DFT results

formula & symmetry & case & functional & remark & result \\
\hline
Cl transfer from ScCp2Cl* to AlH2* to form ScCp2* and AlH2Cl* on Al/Sc-terminated Al3Sc(111) & - & - & rev-vdW-DF2 & this method missed its lab check & E_TS − E_IS, with the reactants adsorbed separately as the initial state 0.60 eV \\
third intermediate in the aqueous cleavage of the Ta-O bond of TaO(OH)2-OTaO(OH)2 (a cluster model of Ta2O5) by HO2⁻ (keeping its O-O bond) & - & 3 further explicit waters, etchant at 1 mol/L, a path on which the metal first binds the new group; at this point: with the bond whole and a new group other than water on the metal & ωB97M-V/SMD//B3LYP-D4 & - & bond order (Wiberg) of the Ta–O linkage to the departing fragment 0.38; IAO net charge q(Ta) of the central atom 1.94 e; q_IAO(leaving O) -0.81 e \\
amorphous InGaZnO4 with a low mass density of 5.24 g cm⁻³ & - & O atom (bonded to 1 In, 1 Ga and 1 Zn at 1.82 to 2.16 Å), defect-free quenched configuration #7 & HSE06 on r2SCAN geometries & such values missed their lab check; a learned potential made the glass & ¹⁷O NMR quadrupolar coupling parameter C_Q 4.10 MHz \\
asymmetric 51.7° grain boundary (6 -8 5)/(2 0 -1) (Σ25) in fcc Ir & - & - & r2SCAN & not checked against measurements & grain-boundary energy γ_GB 1.8 J/m² \\
H interstitial near the m-HfO2(001)/a-SiO2 interface & - & 0.5 Å deep in the amorphous SiO2 measured from interface #2, number of bonds: 1 to O for charge +1 e, 2 to Hf for charge -1 e & TASK & one site in one model; shallow levels aren't counted & stable charge q for E_F at the VBM of monoclinic HfO2 1 e; thermodynamically stable charge q with E_F at E_C of monoclinic HfO2 -1 e \\
clean Si(001)-2×1 & - & band of the antisymmetric Si-H stretch of SiH2 bonded to Ge and Si (mixed with the Si-H stretch of SiH2 bonded to Si; one mode per cell) at the reacting site after the step Si2H6(g) → Si2H5* + H* (at the two atoms of one dimer (bare Si and bare Ge)), 2.4 nm² cell & PBEsol & the product may have lower forms & ⟨d⟩ of the stretching bonds 1.499 Å \\
CuCl2(001) surface & - & reaction Cu* + 2 Cl* + 2 N2H4(g) → Cu vacancy + CuCl2(N2H4)2(g) at a top Cu atom (originally bonded to 4 Cl), periodic surface cell, 1.67 nm² in area & HSE06-D3(BJ)//r2SCAN+rVV10 & not checked against measurements; a lower magnetic state may exist; its electronic state is in doubt & overall ΔE per removed atom 1.14 eV \\
Ga-Zn-O in the amorphous phase (Ga:Zn at. ratio 1:1) & - & O atom (bonded to 2 Ga and 1 Zn; 3.44 Å from the defect) at an O vacancy (charge 0; the missing O was bonded to 1 Ga and 2 Zn; nearest metals Ga at 1.4 Å, Zn at 1.6 Å, Zn at 2.2 Å, Ga at 3.1 Å and Ga at 3.5 Å) & HSE06 on r2SCAN geometries & such values missed their lab check; a learned potential made the glass & ¹⁷O NMR quadrupolar coupling parameter C_Q 5.27 MHz \\
gaseous AlH2F & - & name: fluorodihydridoaluminium & ωB97M-V//ωB97X-D3(BJ) & - & cation energy change on optimisation from the neutral molecule's geometry -0.48 eV \\
gas-phase dissociative electron attachment e⁻ + HfCl2(NEt2) → HfCl(NEt2) + Cl⁻ & - & - & PBE0-D3(BJ)//ωB97X-D3(BJ) & not checked against measurements; the spin-orbit correction may lower a closed shell slightly too much & thermochemical onset at 0 K 1.75 eV \\
Zr5Sn3C & P63/mcm & structure optimized with r2SCAN & r2SCAN + spin-orbit coupling + Boltzmann transport with a constant mean free path & the same calculation in r2SCAN missed its lab check; so anisotropic that a polycrystal's value can lie far from the mean & apparent carrier density 1/(e·abs(⟨R_H⟩)) at 295 K 1.55 ×10²² cm⁻³; Hall mobility per nanometre of carrier mean free path (T = 295 K) 1.85 cm²/(V s) \\
N2H4 adsorbed on bare α-Al2O3(0001) & - & coverage 0.73 per nm², intact & r2SCAN+rVV10 & - & surface deformation energy 0.28 eV; adsorbate deformation energy 0.13 eV; interaction energy between the distorted adsorbate and distorted surface -2.45 eV; E_c^nl contribution to E_ads -0.18 eV; adsorption-induced change in zero-point energy 0.10 eV; highest normal-mode wavenumber of the adsorbate in the harmonic approximation 3525 1/cm \\
Si46N32C26H28 model of a-SiCN:H at 21 at% H & - & one Xe atom, at the bottleneck in one glass model, encircled by 9 Si, 4 C and 5 N atoms, centred 1.3 Å from the closest atom of the undistorted host, tightest contact 2.36 Å from guest Xe to host H & r2SCAN+rVV10 & not checked against measurements; the glass is a bond-switching model & E_TS − E_gas for permeation (TS: highest point of the easiest path through the glass, gas: free-gas reference state) 4.79 eV; diffusion activation energy E_D (maximum along the most favourable pathway through the glass, measured from the most stable site) 3.85 eV; ZPE correction to the permeation barrier 0.02 eV \\
OH-terminated amorphous SiO2 (4.1 OH nm⁻²) & - & C atom (in C2H5; bonded to 3 H and C) of reacted AlEt3 (split into C4H10Al (on O) and C2H5 (on Si)), 0.69 nm⁻² coverage & HSE06 ΔSCF on r2SCAN+rVV10 geometries & not checked against measurements; one small patch, and a learned potential made the glass; the surface is metastable, as it has a lower form; other products may be lower & shift in carbon 1s binding energy from that of carbon bonded to 3 H and one C in the gas-phase AlEt3 monomer -0.55 eV \\
the reaction Ru(dmbd)(CO)3* → Ru(dmbd)(CO)2* + CO* on Ru(0001) & - & dmbd: 2,3-dimethylbutadiene & RPBE//rev-vdW-DF2 & this method puts whole depositions too far uphill; a ligand is bound by another atom than usual & energy of reaction with all species adsorbed separately -0.95 eV \\
Mo & Im-3m & H-N interstitial pair, 108 atoms in the defect-free supercell & RPBE on rescaled r2SCAN geometries & not checked against measurements; the interaction reaches far, so further shells and periodic images may matter; only an order of magnitude, with no vibrational entropy & log₁₀ K_eq for the pairing reaction X + Y ⇌ XY at 100 °C (dilute limit, concentrations normalized per host atom) 1.7; log₁₀ K_eq for the pairing reaction X + Y ⇌ XY at 400 °C (dilute limit, concentrations normalized per host atom) 1.2 \\
gas-phase dissociation InHMeCl → InHCl + CH3 & - & - & ωB97M-V//ωB97X-D3(BJ) & not checked against measurements & bond dissociation energy D_0 2.73 eV \\
AlN(0001) with H2O on one quarter of the topmost Al atoms and OH on all the others & - & band of the O-H stretch of hydrogen-bonded OH2 bonded to Al (the 6th highest in wavenumber of 6 such; one mode per cell), computational cell 1.0 nm² in area & PBEsol & not checked against measurements; the slab has an unscreened polarization field; rough, from few k-points & integrated IR absorption intensity per cell, summed over both in-plane polarisations 3000 km/mol \\
free-standing (101) slab of polar orthorhombic (Pca21) Hf0.5Zr0.5O2 with 8 cation layers & - & c is the polar axis, cation planes alternate between Hf and Zr, in-plane strain +1.5% (biaxial), nothing adsorbed & r2SCAN+rVV10 & not checked against measurements; it may have no barrier to the lower form; only metastable; the k-mesh can miss a band edge & E_vac − E_CBM(bulk) at the positive polar face 1.25 eV; electron affinity from the bulk CBM at the negative polar surface 2.89 eV \\
Ge (Fd-3m) with C on 1.56% of the Ge sites (6.8×10²⁰ cm⁻³) & - & periodic array of neutral dopants, at the undoped r2SCAN lattice, no spin-orbit coupling, conduction band edge taken at L & LAK on r2SCAN geometries & not checked against measurements & ratio of free-carrier concentration in the host bands to dopant concentration 0.00 \\
TaC & Fm-3m & random distribution of N on the C sublattice, C-site fraction 12%, overall site fraction 5.8/100 & LDA on PBEsol geometries & - & N(E_F) 0.32 states/(eV atom) \\
reaction of SiF3(OAs(OH)2) with H2O in water to yield As(OH)3 and SiF3(OH) & - & pure water as a continuum only, non-dissociated solutes at 1 mol/L & DLPNO-CCSD(T)/CBS//B3LYP-D4 plus ωB97M-V/SMD solvation & checked against only a few measurements & Gibbs free energy of reaction at 25 °C -4.2 kJ/mol \\
gaseous NbH3 & - & name: niobium trihydride & PBE0-D3(BJ)//ωB97X-D3(BJ) & the singlet is spin-contaminated, so the true gap is probably about twice this; a structure keeps a stray imaginary mode & relative electronic energy of the singlet (triplet = 0) 0.31 eV \\
gas-phase ion-pair formation e⁻ + Mo(cod)(CO) → Mo(CO)⁻ + cod⁺ + e⁻ & - & cod: 1,5-cyclooctadiene & B2GP-PLYP-D3(BJ)//ωB97X-D3(BJ) & not checked against measurements; the double hybrid and the other functionals disagree; a ground state's spin is unsure & thermochemical onset at 0 K 11.15 eV \\
Ge-substituted Pca2₁ ZrO2, 6.25% of cation sites & - & (001)-oriented film at -3% epitaxial strain, biaxial, one Zr30Ge2O64 special quasirandom structure, uniform switching in which polar layers become spacers and vice versa & LDA & the same calculation in r2SCAN+rVV10 missed its lab check; real films switch at far lower fields & forward intrinsic coercive field (maximum-slope estimate from the switching path) 9.4 MV/cm; intrinsic coercive field from the maximum slope of the switching path, backward 9.4 MV/cm \\
the reaction RhO(CH2CHCHCH2)* → RhO* + CH2CHCHCH2* on Rh(111) & - & - & RPBE//rev-vdW-DF2 & close to its periodic image, so may depend on the cell's size & energy barrier for the surface reaction from the adsorbed initial state 0.75 eV \\
gas-phase dissociative ionization e⁻ + Ir(C5Me5)(cod) → Ir(cod)⁺ + C5Me5 + 2 e⁻ & - & cod: 1,5-cyclooctadiene & PBE0-D3(BJ)//ωB97X-D3(BJ) & not checked against measurements & thermochemical onset at 0 K 10.78 eV \\
gaseous [Sr(acac)2]2 & - & acac: acetylacetonato & PBE0-D3(BJ) & - & electric dipole moment 2.52 D; HOMO energy, E_HOMO -6.26 eV; calculated energy difference between the LUMO and the HOMO 5.18 eV; ZPE 1177.2 kJ/mol; standard molar entropy at 298 K 985 J/(mol K); wavenumber of the strongest IR-active mode in the harmonic approximation 1576 1/cm \\
e + RuH(PF3) → PF3 + RuH+ + 2e (dissociative ionization, gas phase) & - & - & B2GP-PLYP-D3(BJ)//ωB97X-D3(BJ) & not checked against measurements; a ground state's spin is unsure & thermochemical onset at 0 K 10.43 eV \\
gaseous B(NMe2) & - & name: (dimethylamido)boron & binary-encounter-Bethe (BEB) theory on Hartree-Fock orbitals with an ωB97M-V threshold & not checked against measurements & Maxwell-averaged electron ionisation rate coefficient ⟨σv⟩ at T_e = 2 eV 4.1e-16 m³/s; Maxwell-averaged electron ionisation rate coefficient ⟨σv⟩ at T_e = 3 eV 2.6e-15 m³/s; Maxwell-averaged electron ionisation rate coefficient ⟨σv⟩ at T_e = 5 eV 1.4e-14 m³/s; Maxwell-averaged electron ionisation rate coefficient ⟨σv⟩ at T_e = 10 eV 6.7e-14 m³/s \\
amorphous HfO2 with 6.7 OH per nm² & - & reaction O-H* + HfCl4 → O-HfCl3* + HCl at a full inhibitor layer of trimethoxy(phenyl)silane (bound by SiPh(OMe)3 + H* → SiC8H11O2* + CH4O; 2.5 per nm²), 1.19 nm² cell & ωB97M-V//r2SCAN+rVV10 & not checked against measurements; an unconfirmed saddle; one patch of a glass that a learned potential made; other bonds change too & E_TS − E(separated reactants) 0.24 eV; energy barrier with respect to the adsorbed state 1.41 eV; transition-state energy difference between the inhibited and uninhibited surfaces (inhibited − uninhibited, each at its best site) 1.85 eV \\
freestanding ZrO2 membrane with (100) faces and 6 cation layers, derived from the monoclinic P21/c polymorph & - & biaxial strain ε = -3%, bare surfaces & one-shot HSE06 on r2SCAN+rVV10 orbitals and geometries & not checked against measurements & γ_surf (mean of both faces, relative to the equally strained crystal) 1.72 J/m²; total energy minus that of the strain-free bulk P21/c structure 538.4 meV per cation; relative energy of the identically strained bulk counterpart (unstrained monoclinic P21/c bulk taken as zero) 73.2 meV per cation \\